Ti-W-Mn compound Ti5WMn4 (P4/mmm, No. 123) | DFT (r2SCAN) | magnetic moment per atom 0.00 μB/atom
Ni-Pt-Ga compound NiPtGa2 (C2/m, No. 12) | DFT (r2SCAN) | Bader partial charge averaged over Ni sites -0.25 e | Bader partial charge averaged over Pt sites -0.83 e | Bader partial charge averaged over Ga sites 0.54 e
lithium neptunium tin chloride LiNpSn2Cl8 (P-1, No. 2) | r2SCAN+rVV10 | heat of formation -1.72 eV atom⁻¹
AcFePtO6 (P312) | r2SCAN+U | ⟨μ_spin(Fe)⟩ including induced moments 3 Bohr magnetons
Pd-Au-Sn compound Pd2Au6Sn (P42/mnm, No. 136) | DFT (r2SCAN) | Vzz at the Pd nucleus -4.82 ×10²¹ V/m² | (Vxx − Vyy)/Vzz at the Pd site 0.72 | magnitude of e²qQ/h at the Pd site 76.9 MHz | highest Pd NQR frequency 21.3 MHz | Vzz at the Sn nucleus 15.7 ×10²¹ V/m² | (Vxx − Vyy)/Vzz at the Sn site 0.49
YMgZn (Pnma) | DFT (r2SCAN) | 11 component of the elastic stiffness tensor in Voigt notation 135 GPa | 12 component of the elastic stiffness tensor in Voigt notation 18.8 GPa | 13 component of the elastic stiffness tensor in Voigt notation 21.0 GPa | 22 component of the elastic stiffness tensor in Voigt notation 103 GPa | 23 component of the elastic stiffness tensor in Voigt notation 49.9 GPa | 33 component of the elastic stiffness tensor in Voigt notation 100 GPa
La-Ga compound LaGa (P212121, No. 19) | DFT (r2SCAN) | closest Ga–Ga contact distance 2.62 angstrom | shortest La–Ga bond length 3.11 angstrom
potassium lithium gold fluoride K3Li2AuF9 (C2/m, No. 12) | DFT (r2SCAN) | hole mass 22° off the c-axis 25 m0 | mh* along b 40 m0
strontium copper gold antimonide Sr2Cu4AuSb3 (P-4m2, No. 115) | hybrid DFT (HSE06) | calculated fundamental gap including spin–orbit effects 0.00 eV
C15H18N2O (P1, No. 1) | r2SCAN+rVV10 | average Bader volume per C atom 9.8 Å3 | average Bader volume per H atom 6.6 Å3 | average Bader volume per O atom 12.8 Å3 | average Bader volume per N atom 12.5 Å3
Hg2UF6 (P-31m) | r2SCAN+rVV10 | lightness (L*) 37 | CIE a* -1 | b* -19 | metric chroma C*ab 19
CuK2P3S9 (P21/c, No. 14) | r2SCAN+rVV10 | energy above hull (E_hull) 0.0 meV atom⁻¹ | crystal binding energy relative to isolated atoms 3.60 eV atom⁻¹ | ρ 2.35 g/cm³